crystal, space group, functional, remark, formation enthalpy [eV/atom]
Ba2IrGaN, P4/mmm, GGA-PBEsol, -, -0.47
Ba4Zn6TlGaSn8, I-42m, r²SCAN, -, -0.44
Pt₄PdCu₇, No. 164, TPSS, -, -0.11
ZnCoTe₂O₆, No. 14, HSE, -, -1.16
NaLiH₆Si₄O₁₂, No. 9, DFT-LDA, doubtful: it includes the strain energy of another functional's geometry, -2.36
BaPd₂Au, No. 166, MACE-MPA-0 (machine-learned potential), -, -0.51
CuAgTlAlS₄, No. 82, HSE, -, -0.58
Sn₄PtS₁₀, No. 12, N12, doubtful: it includes the strain energy of another functional's geometry, -0.35
Cd₈Se₃STe₄, No. 6, MACE-MPA-0 (machine-learned potential), -, -0.54
Co2Ni2InSnSb2, Pmm2, SevenNet-0 (machine-learned potential), -, -0.14
TiVMoPt, No. 216, GGA-PBEsol, -, -0.45
Sr₆AsP₃, No. 8, N12, doubtful: it includes the strain energy of another functional's geometry, -0.82
SrIr4In6, I-42m, r²SCAN, -, -0.32
Y6Rh2Al5InGe4, Amm2, PET-OMAD-S (machine-learned potential), -, -0.89
Nb₂TiVO₈, No. 44, HSE, doubtful: it includes the strain energy of another functional's geometry, -2.83
MoPt4, I4/m, PET-OMat-S (machine-learned potential), -, -0.30